| Compound | Space group | Case | Method | Mean nearest-neighbour distance [Å] | Extent of the slab's atomic coordinates along the surface normal [Å] | Minimum atomic pair distance r_min [Å] |
|---|---|---|---|---|---|---|
| Ca2Cu2Ga | C2/c | (010) surface, 11.1 Å film | DFT (r2SCAN) | 2.646 | 9.982 | 2.358 |